At the LC-ωPBE-D3(BJ)/SMD//B3LYP-D4 with no outer waters and a literature proton hydration energy level, the acid dissociation [TeCl(OH)3(H2O)2] ⇌ [TeOCl(OH)2(H2O)]⁻ + H2O + H⁺ in aqueous solution (remark: the same calculation in ωB97M-V/SMD missed its lab check; the method's mean absolute error on like measurements is 4.1 log units) shows a pKa at 25 °C of 6.1. According to r²SCAN-D4/SMD//B3LYP-D4 with 12 explicit outer waters, aqueous dissociation ([Sc(C3H3O4)(H2O)5]^2+ = [Sc(C3H2O4)(H2O)4]^+ + H2O + H^+) (ligand, in any protonation state: malonate) (remark: the same calculation in ωB97M-V/SMD missed its lab check; the method's mean absolute error on like measurements is 2.6 log units) has a pKa at 25 °C of -5.0. At the PBE0-D3(BJ)/SMD//B3LYP-D4 with no outer waters and a literature proton hydration energy level, aqueous dissociation ([Ce(C4H4O6)(H2O)6]^2+ = [Ce(C4H4O6)(OH)(H2O)4]^+ + H2O + H^+) (ligand, in any protonation state: L-tartrate) (remark: the same calculation in ωB97M-V/SMD missed its lab check; the method's mean absolute error on like measurements is 4.1 log units) shows a pKa at 25 °C of -0.7. According to ωB97M-V/SMD//B3LYP-D4 with 12 explicit outer waters, the aqueous equilibrium [Ce(C2H3O2)2(H2O)6]⁺ ⇌ [Ce(C2H3O2)2(OH)(H2O)3] + 2 H2O + H⁺ (ligand, in any protonation state: acetate) (remark: this method missed its lab check; the method's mean absolute error on like measurements is 1.6 log units) has a pKa at 25 °C of 11.6 and a standard Gibbs energy of reaction at 25 °C of 66.0 kJ/mol. According to ωB97M-V/C-PCM//B3LYP-D4 with no outer waters and a literature proton hydration energy, the acid–base equilibrium [Ce(C2H5NO2)(OH)(H2O)5]³⁺ ⇌ H⁺ + [CeO(C2H5NO2)(H2O)5]²⁺ in aqueous medium (ligand, in any protonation state: glycinate) (remark: the same calculation in ωB97M-V/SMD missed its lab check) has a pKa at 25 °C of -6.7. At the ωB97M-V/C-PCM//B3LYP-D4 with no outer waters and a literature proton hydration energy level, the aqueous equilibrium [Au(C6H5N3)(H2O)]⁺ ⇌ [Au(C6H4N3)(H2O)] + H⁺ (ligand, in any protonation state: benzotriazole) (remark: the same calculation in ωB97M-V/SMD missed its lab check) shows a pKa at 25 °C of 1.0. According to ωB97M-V/SMD//B3LYP-D4 with 12 explicit outer waters plus a DLPNO-CCSD(T) correction found without them, the aqueous equilibrium [In(C2HO4)(H2O)5]²⁺ ⇌ [In(C2O4)(H2O)4]⁺ + H2O + H⁺ (ligand, in any protonation state: oxalate) (remark: the same calculation in ωB97M-V/SMD missed its lab check; the method's mean absolute error on like measurements is 1.9 log units) has a pKa at 25 °C of -4.2. At the ωB97M-V/SMD//B3LYP-D4 with 12 explicit outer waters level, the reaction [Ce(C2H7O7P2)(H2O)6]²⁺ ⇌ [Ce(C2H6O7P2)(H2O)6]⁺ + H⁺ in aqueous solution (ligand, in any protonation state: 1-hydroxyethane-1,1-diphosphonate) (remark: this method missed its lab check; the method's mean absolute error on like measurements is 1.6 log units) shows a pKa at 25 °C of -2.8 and a standard Gibbs energy of reaction at 25 °C of -16.1 kJ/mol. At the LC-ωPBE-D3(BJ)/SMD//B3LYP-D4 with no outer waters and a literature proton hydration energy level, the aqueous-phase deprotonation step [Ta(H3SiO4)2(OH)3(H2O)] → [Ta(H3SiO4)2(OH)4]⁻ + H⁺ (ligand, in any protonation state: silicate) (remark: the same calculation in ωB97M-V/SMD missed its lab check; the method's mean absolute error on like measurements is 4.1 log units) shows a pKa at 25 °C of 3.9. At the DLPNO-CCSD(T)/CBS//B3LYP-D4 plus ωB97M-V/SMD solvation with no outer waters and a literature proton hydration energy level, the aqueous equilibrium [Co(C2H4NO2)(H2O)4]²⁺ ⇌ [Co(C2H4NO2)(OH)(H2O)3]⁺ + H⁺ (ligand, in any protonation state: glycinate) (remark: the same calculation in ωB97M-V/SMD missed its lab check; the method's mean absolute error on like measurements is 4.4 log units; a large T1 diagnostic) shows a pKa at 25 °C of 0.2. According to LC-ωPBE-D3(BJ)/SMD//B3LYP-D4 with no outer waters and a literature proton hydration energy, aqueous dissociation ([Zn(C3H4N2)2(H2O)4]^2+ = [Zn(C3H4N2)2(OH)(H2O)2]^+ + H2O + H^+) (ligand, in any protonation state: pyrazole) (remark: the same calculation in ωB97M-V/SMD missed its lab check; the method's mean absolute error on like measurements is 4.1 log units) has a pKa at 25 °C of 8.0. At the r²SCAN-D4/SMD//B3LYP-D4 with 12 explicit outer waters level, the reaction [Au(NO3)(H2O)3]²⁺ ⇌ [Au(NO3)(OH)(H2O)2]⁺ + H⁺ in aqueous solution (ligand, in any protonation state: nitrate) (remark: the same calculation in ωB97M-V/SMD missed its lab check; the method's mean absolute error on like measurements is 2.6 log units) shows a pKa at 25 °C of -2.6. According to LC-ωPBE-D3(BJ)/SMD//B3LYP-D4 with no outer waters and a literature proton hydration energy, the loss of H⁺ and H2O from [La(C2O4)(H2O)7]⁺ to give [La(C2O4)(OH)(H2O)5] in water (ligand, in any protonation state: oxalate) (remark: the same calculation in ωB97M-V/SMD missed its lab check; the method's mean absolute error on like measurements is 4.1 log units) has a pKa at 25 °C of 14.8. According to ωB97M-V/C-PCM//B3LYP-D4 with no outer waters and a literature proton hydration energy, [Au(C2H7NO)(H2O)]⁺(aq) = [Au(C2H7NO)(OH)](aq) + H⁺(aq) (ligand, in any protonation state: ethanolamine) (remark: the same calculation in ωB97M-V/SMD missed its lab check) has a pKa at 25 °C of 2.5. According to r²SCAN-D4/SMD//B3LYP-D4 with no outer waters and a literature proton hydration energy, the reaction [Cd(C3H3O4)(H2O)5]⁺ + H2O = [Cd(C3H2O4)(H2O)6] + H⁺ in water (ligand, in any protonation state: malonate) (remark: the same calculation in ωB97M-V/SMD missed its lab check; the method's mean absolute error on like measurements is 4.0 log units) has a pKa at 25 °C of 6.9. At the ωB97M-V/C-PCM//B3LYP-D4 with no outer waters and a literature proton hydration energy level, the aqueous equilibrium [Ba(NO3)(H2O)8]⁺ ⇌ [Ba(NO3)(OH)(H2O)7] + H⁺ (ligand, in any protonation state: nitrate) (remark: the same calculation in ωB97M-V/SMD missed its lab check) shows a pKa at 25 °C of 15.4. At the ωB97M-V/C-PCM//B3LYP-D4 with no outer waters and a literature proton hydration energy level, the aqueous equilibrium [Au(CH3N5)(OH)(H2O)2]²⁺ ⇌ [Au(CH3N5)(OH)2(H2O)]⁺ + H⁺ (ligand, in any protonation state: 5-aminotetrazolate) (remark: the same calculation in ωB97M-V/SMD missed its lab check) shows a pKa at 25 °C of -15.3. According to DLPNO-CCSD(T)/CBS//B3LYP-D4 plus ωB97M-V/SMD solvation with no outer waters and a literature proton hydration energy, the aqueous equilibrium [Te(HO2)(OH)3] ⇌ [TeO(HO2)(OH)2]⁻ + H⁺ (ligand, in any protonation state: peroxide) (remark: the same calculation in ωB97M-V/SMD missed its lab check; the method's mean absolute error on like measurements is 4.4 log units) has a pKa at 25 °C of 7.4. At the PBE0-D3(BJ)/SMD//B3LYP-D4 with 12 explicit outer waters level, [Co(SO4)(H2O)5]⁺(aq) = [Co(SO4)(OH)(H2O)4](aq) + H⁺(aq) (ligand, in any protonation state: sulfate) (remark: the same calculation in ωB97M-V/SMD missed its lab check; the method's mean absolute error on like measurements is 2.2 log units) shows a pKa at 25 °C of 4.1. At the PBE0-D3(BJ)/SMD//B3LYP-D4 with no outer waters and a literature proton hydration energy level, the acid dissociation [Pb(C6H4O2)(H2O)2] ⇌ [Pb(C6H4O2)(OH)]⁻ + H2O + H⁺ in aqueous solution (ligand, in any protonation state: catecholate) (remark: the same calculation in ωB97M-V/SMD missed its lab check; the method's mean absolute error on like measurements is 4.1 log units) shows a pKa at 25 °C of 12.2. At the DLPNO-CCSD(T)/CBS//B3LYP-D4 plus ωB97M-V/SMD solvation with no outer waters and a literature proton hydration energy level, the aqueous equilibrium [TeO(C6H4O2)(OH)3]⁻ ⇌ [TeO2(C6H4O2)(OH)2]²⁻ + H⁺ (ligand, in any protonation state: catecholate) (remark: the same calculation in ωB97M-V/SMD missed its lab check; the method's mean absolute error on like measurements is 4.4 log units) shows a pKa at 25 °C of 13.5. According to LC-ωPBE-D3(BJ)/SMD//B3LYP-D4 with no outer waters and a literature proton hydration energy, the acid–base equilibrium [Ce(C3H3O4)(H2O)7]³⁺ ⇌ H⁺ + [Ce(C3H3O4)(OH)(H2O)6]²⁺ in aqueous medium (ligand, in any protonation state: malonate) (remark: the same calculation in ωB97M-V/SMD missed its lab check; the method's mean absolute error on like measurements is 4.1 log units) has a pKa at 25 °C of -6.3. According to PBE0-D3(BJ)/SMD//B3LYP-D4 with no outer waters and a literature proton hydration energy, the acid–base equilibrium [Ru(C2H7NO)2(H2O)2]³⁺ ⇌ H⁺ + [Ru(C2H6NO)(C2H7NO)(H2O)2]²⁺ in aqueous medium (ligand, in any protonation state: ethanolamine) (remark: the same calculation in ωB97M-V/SMD missed its lab check; the method's mean absolute error on like measurements is 4.1 log units) has a pKa at 25 °C of -4.6. At the PBE0-D3(BJ)/SMD//B3LYP-D4 with no outer waters and a literature proton hydration energy level, the aqueous-phase deprotonation step [TiO(H2PO4)2(H2O)3] → [Ti(H2PO4)2(OH)3(H2O)]⁻ + H⁺ (ligand, in any protonation state: phosphate) (remark: the same calculation in ωB97M-V/SMD missed its lab check; the method's mean absolute error on like measurements is 4.1 log units) shows a pKa at 25 °C of 0.9.